r2SCAN+rVV10 predicts that ordered Hf0.5Ti1.5N(102) surface [Amm2] has a γ_surf of 2.65 J m⁻². r²SCAN predicts that the (100) surface of Ba3Sn2RuO9 [P4/mmm] has a γ_surf of 1.11 J m⁻². r²SCAN gives MgO6V2(20-1) surface [C2/m] a γ_surf of 0.52 J m⁻². r2SCAN+rVV10 predicts that the (210) surface of BaSn2Bi [P4/mmm] has a γ_surf of 0.43 J m⁻².